Calculated properties

rev-vdW-DF2 gives the band of the Si-O stretch of OH bonded to Si (mixed with the bend of OH bonded to Si; the lower in wavenumber of 2 such; one mode per cell) at the reacting site after the step Hf-O-H* + SiH3(NiPr2) → Hf-O-SiH3* + HNiPr2 (earlier: HfCl4 binds at O-H and loses Cl as HCl, then H2O replaces the grafted group's Cl with OH, releasing HCl (three times)) on α-cristobalite SiO2(101) with 4.9 single silanols per nm² (1.6 nm² cell) (remark: not checked against measurements; the product may have lower forms) a surface-normal component of the infrared intensity per cell of 19 km/mol.